KLaTe2(10-14) covered by scandium niobate (010) was studied in r2SCAN+rVV10 with HSE06 band edges, where its valence band offset of ScNbO4 with respect to KLaTe2 equals -3.28 eV and its conduction band offset of ScNbO4 with respect to KLaTe2 equals -0.101 eV.
Within r2SCAN+rVV10 with HSE06 band edges, cadmium tin phosphide (100) covered by Ba2ZrO4(001) is found to have a valence band offset of Ba2ZrO4 with respect to CdSnP2 of -2.73 eV and a conduction band offset of Ba2ZrO4 with respect to CdSnP2 of 0.686 eV.
germanium(100) covered by SrAs(10-10) was studied in r2SCAN+rVV10 with HSE06 band edges, where its valence band offset of SrAs with respect to Ge equals -0.429 eV and its conduction band offset of SrAs with respect to Ge equals -0.528 eV.
Within r2SCAN+rVV10 with HSE06 band edges, R-3 BaSnF6(11-20) on Pmn21 Ag3PS4(010) is found to have a valence band offset of BaSnF6 with respect to Ag3PS4 of -4.91 eV and a conduction band offset of BaSnF6 with respect to Ag3PS4 of 0.549 eV.
Within r2SCAN+rVV10 with HSE06 band edges, P63mc BeO(11-20) on R-3m Cs2O(0001) is found to have a valence band offset of BeO with respect to Cs2O of -6.01 eV and a conduction band offset of BeO with respect to Cs2O of 1.32 eV.
P42/mnm TiO2(110) on R-3m Th3N4(0001) was studied in r2SCAN+rVV10 with HSE06 band edges, where its valence band offset of TiO2 with respect to Th3N4 equals -2.15 eV and its conduction band offset of TiO2 with respect to Th3N4 equals -1.01 eV.
Within r2SCAN+rVV10 with HSE06 band edges, platinum dioxide (110) covered by Zn3Mo2O9(10-2) is found to have a valence band offset of Zn3Mo2O9 with respect to PtO2 of -0.185 eV and a conduction band offset of Zn3Mo2O9 with respect to PtO2 of 2.11 eV.
Within r2SCAN+rVV10 with HSE06 band edges, R-3c NdAlO3(10-14) on P3221 SiO2(10-10) (remark: 4f levels left out) is found to have a valence band offset of NdAlO3 with respect to SiO2 of 1.47 eV and a conduction band offset of NdAlO3 with respect to SiO2 of -0.719 eV.
Within r2SCAN+rVV10 with HSE06 band edges, indium(I) bromide (010) covered by silicon(111) is found to have a valence band offset of Si with respect to InBr of -0.165 eV and a conduction band offset of Si with respect to InBr of -0.355 eV.
P-3m1 Ge2Sb2Te5(0001) on Fddd RuGa2(010) was studied in r2SCAN+rVV10 with HSE06 band edges, where its valence band offset of Ge2Sb2Te5 with respect to RuGa2 equals -0.429 eV and its conduction band offset of Ge2Sb2Te5 with respect to RuGa2 equals -0.686 eV.
I-42d MgGeAs2(100) on Fd-3m Si(110), fit 3 was studied in r2SCAN+rVV10 with HSE06 band edges, where its valence band offset of MgGeAs2 with respect to Si equals -0.129 eV and its conduction band offset of MgGeAs2 with respect to Si equals 0.268 eV.
cubic strontium zirconate (110) covered by AlInP2(100) [zincblende (110)] was studied in r2SCAN+rVV10 with HSE06 band edges, where its valence band offset of AlInP2 with respect to SrZrO3 equals 2.97 eV and its conduction band offset of AlInP2 with respect to SrZrO3 equals 0.304 eV.